Crystal & Case & Theory & Remark & Result \\
\hline
an antiparallel bilayer of HfS2 sliding from AbC AcB to AbC BaC stacking & at +4% biaxial strain, sites lettered from the bottom, anions in capitals & LDA & not checked against measurements & lattice constant (fixed at the monolayer value under this strain) 3.707 angstrom; change in the electrostatic potential step (top vacuum minus bottom vacuum) -16.6 mV; out-of-plane 2D switchable polarisation (magnitude of ΔPz/2) 0.074 pC/m; interlayer sliding barrier 11.52 meV per unit cell; activation energy per unit area for layer sliding 0.968 meV/Å²; maximum interlayer shear stress 229 MPa \\
amorphous InGaZnO4 with a low mass density of 5.24 g cm⁻³ & nearest metal to an H on metal at an O vacancy holding one H (charge +1) & r²SCAN & such values missed their lab check; a learned potential made the glass; some sites aren't minima in HSE06; some sites include a lasting rearrangement of the glass & largest magnitude of the ⁷¹Ga quadrupole coupling constant C_Q over 13 sites where the metal is Ga 23.6 MHz; SD (1σ) of absolute ⁷¹Ga C_Q values (13 Ga sites) 5.2 MHz \\
the reaction SiH2CH2CHCH2* → SiHCH2CHCH2* + H* on Si-terminated MnP-type RhSi(011) (axes b < a < c) & - & harmonic transition-state theory on r²SCAN+rVV10//rev-vdW-DF2 & the same calculation in rev-vdW-DF2 missed its lab check on barriers; no saddle was found on the path & lg(k_fwd/s⁻¹) at 200 °C 9.0; lg(k_fwd/s⁻¹) at 300 °C 9.9; lg(k_fwd/s⁻¹) at 400 °C 10.5; log10 of the reverse rate constant in s⁻¹ at 300 °C, per site at unit coverages 8.1 \\
the gas-phase dissociative ionization e⁻ + RhO(OH)2 → Rh(OH)2⁺ + O + 2 e⁻ & - & ωB97M-V//ωB97X-D3(BJ) & not checked against measurements; unsure, as CCSD(T) disagrees; a ground state's spin is unsure & 0 K thermochemical limit for the reaction 12.65 eV \\